Calculated properties

Compound & Symmetry & System & Functional & Remark & Result \\
\hline
Ni2Pt & C2/m & (100) face, 7.7 Å thick & r²SCAN & - & average distance from each atom to its closest neighbor 2.494 Å; film thickness (nucleus to nucleus) 6.305 Å; minimum interatomic distance 2.451 Å \\
double perovskite La2MgO6Zr & - & (010) face, 5.8 Å thick & HSE & - & average distance from each atom to its closest neighbor 2.072 Å; film thickness (nucleus to nucleus) 4.981 Å; minimum interatomic distance 1.959 Å \\
NiO8Re2 & P-3m1 & 2D sheet, layer count 1 & r2SCAN+rVV10 & - & average distance from each atom to its closest neighbor 1.745 Å; vertical distance between the top and bottom atoms 6.837 Å; cell parameter a 5.664 Å \\
AlBInSb3 & Imm2 & (010) face, 6.2 Å thick & r²SCAN & - & average distance from each atom to its closest neighbor 2.530 Å; film thickness (nucleus to nucleus) 4.964 Å; minimum interatomic distance 2.254 Å \\
Ag5Ga4Zn2 & C2/m & (110) face, 9.0 Å thick & r²SCAN & - & average distance from each atom to its closest neighbor 2.603 Å; film thickness (nucleus to nucleus) 7.770 Å; minimum interatomic distance 2.492 Å \\
Y2GaSi2 & Immm & (100) surface, 6.0 Å film & r²SCAN & - & average distance from each atom to its closest neighbor 2.686 Å; film thickness (nucleus to nucleus) 4.060 Å; minimum interatomic distance 2.416 Å \\
BaGe2YZn2 & - & film with its surfaces parallel to the (11-20) planes, ~8 Å thick, indexed on the ordered crystal's axes, outermost Zn replaced by Hg & GGA-PBEsol & - & average distance from each atom to its closest neighbor 2.733 Å; vertical distance between the top and bottom atoms 7.366 Å; nearest-neighbor distance between a substituted site and the rest of the film 2.656 Å \\
Co3PdPt & R3m & (11-20) face, 7.9 Å thick & GGA-PBEsol & - & average distance from each atom to its closest neighbor 2.425 Å; film thickness (nucleus to nucleus) 6.729 Å; minimum interatomic distance 2.285 Å \\
BrCl2Cs3 & P-3m1 & (11-20) face, 12.4 Å thick & HSE & - & average distance from each atom to its closest neighbor 3.455 Å; film thickness (nucleus to nucleus) 10.20 Å; minimum interatomic distance 3.398 Å \\
Ti3RuZn2 & - & (101) film, about 9 Å thick ({310} on the underlying cubic axes), with Nb for the outermost Ti & GGA-PBEsol & - & average distance from each atom to its closest neighbor 2.611 Å; vertical distance between the top and bottom atoms 7.887 Å; nearest-neighbor distance between a substituted site and the rest of the film 2.488 Å \\
HfIrPdSc & F-43m & (110) face, 4.6 Å thick & r²SCAN & - & average distance from each atom to its closest neighbor 2.627 Å; film thickness (nucleus to nucleus) 2.537 Å; minimum interatomic distance 2.586 Å \\
Sc3Ni2Ga & P4/mmm & (110) surface, 4.5 Å film & r²SCAN & - & average distance from each atom to its closest neighbor 2.520 Å; film thickness (nucleus to nucleus) 2.430 Å; minimum interatomic distance 2.441 Å \\
Ca2Pd6Sb3 & P-62m & (10-10) surface, 6.6 Å film & r²SCAN & - & average distance from each atom to its closest neighbor 2.689 Å; film thickness (nucleus to nucleus) 5.370 Å; minimum interatomic distance 2.592 Å \\
NPtV3 & C2/m & (100) face, 13.2 Å thick & r²SCAN & - & average distance from each atom to its closest neighbor 2.097 Å; film thickness (nucleus to nucleus) 11.12 Å; minimum interatomic distance 1.922 Å \\
Cr3V5 & - & film with its surfaces parallel to the (110) planes, thickness ~8 Å, Mo replacing the outermost Cr atoms & GGA-PBEsol & - & average distance from each atom to its closest neighbor 2.474 Å; vertical distance between the top and bottom atoms 6.368 Å; nearest-neighbor distance between a substituted site and the rest of the film 2.478 Å \\
MgCu2In2S5 & Cm & (010) surface, 7.9 Å film & r²SCAN & - & average distance from each atom to its closest neighbor 2.325 Å; film thickness (nucleus to nucleus) 6.582 Å; minimum interatomic distance 2.223 Å \\
Nb4Sn2V & R-3m & (0001) face, 13.1 Å thick & r²SCAN & - & average distance from each atom to its closest neighbor 2.668 Å; film thickness (nucleus to nucleus) 11.88 Å; minimum interatomic distance 2.438 Å \\
AgAl2Au2Ca & P-3m1 & (11-20) face, 8.9 Å thick & r²SCAN & - & average distance from each atom to its closest neighbor 2.676 Å; film thickness (nucleus to nucleus) 6.723 Å; minimum interatomic distance 2.513 Å \\
AlHfIr2Sr & I-4m2 & (100) face, 12.7 Å thick & r²SCAN & - & average distance from each atom to its closest neighbor 2.684 Å; film thickness (nucleus to nucleus) 10.73 Å; minimum interatomic distance 2.481 Å \\
Mo3Ti & Immm & (010) face, 4.4 Å thick & r²SCAN & - & average distance from each atom to its closest neighbor 2.579 Å; film thickness (nucleus to nucleus) 2.315 Å; minimum interatomic distance 2.511 Å \\
OsSbTe & P21/c & (110) face, 8.9 Å thick & r²SCAN & - & average distance from each atom to its closest neighbor 2.570 Å; film thickness (nucleus to nucleus) 8.836 Å; minimum interatomic distance 2.499 Å \\
AlB2-type B2Sc & - & (10-11) face, 17.1 Å thick & r²SCAN & - & average distance from each atom to its closest neighbor 2.016 Å; film thickness (nucleus to nucleus) 15.35 Å; minimum interatomic distance 1.736 Å \\
Cl6CsRe & R-3 & (11-20) face, 4.7 Å thick & r²SCAN & - & average distance from each atom to its closest neighbor 2.477 Å; film thickness (nucleus to nucleus) 3.697 Å; minimum interatomic distance 2.300 Å \\
scheelite-type O4ScV & I41/a & (001) face, 13.2 Å thick & HSE & - & average distance from each atom to its closest neighbor 1.777 Å; film thickness (nucleus to nucleus) 12.44 Å; minimum interatomic distance 1.675 Å \\
WMo & Cmme & (010) surface, 8.9 Å film & r²SCAN & - & average distance from each atom to its closest neighbor 2.672 Å; film thickness (nucleus to nucleus) 6.582 Å; minimum interatomic distance 2.663 Å \\
BaCaOSb2Sr2 & I4mm & (100) face, 4.9 Å thick & r²SCAN & - & average distance from each atom to its closest neighbor 2.753 Å; film thickness (nucleus to nucleus) 4.753 Å; minimum interatomic distance 2.218 Å \\
Cu3Pt2 & P42/m & (001) face, 7.6 Å thick & r²SCAN & - & average distance from each atom to its closest neighbor 2.531 Å; film thickness (nucleus to nucleus) 5.707 Å; minimum interatomic distance 2.505 Å \\
Bi2Ti & I4/mcm & (101) face, 8.9 Å thick & r²SCAN & - & average distance from each atom to its closest neighbor 2.825 Å; film thickness (nucleus to nucleus) 7.509 Å; minimum interatomic distance 2.718 Å \\
MoNb2W2 & Fmm2 & (010) face, 9.0 Å thick & r²SCAN & - & average distance from each atom to its closest neighbor 2.724 Å; film thickness (nucleus to nucleus) 6.905 Å; minimum interatomic distance 2.689 Å \\
CCrMn2 & Cmcm & (110) face, 5.1 Å thick & GGA-PBEsol & doubtful & average distance from each atom to its closest neighbor 2.034 Å; film thickness (nucleus to nucleus) 4.730 Å; minimum interatomic distance 1.990 Å \\
MgS2TeZn2 & Imm2 & (100) face, 10.0 Å thick & HSE & - & average distance from each atom to its closest neighbor 2.390 Å; film thickness (nucleus to nucleus) 8.930 Å; minimum interatomic distance 2.300 Å \\
CuFe2S3 & Pnma & (010) surface, 14.4 Å film & r²SCAN & - & average distance from each atom to its closest neighbor 2.145 Å; film thickness (nucleus to nucleus) 13.86 Å; minimum interatomic distance 2.112 Å \\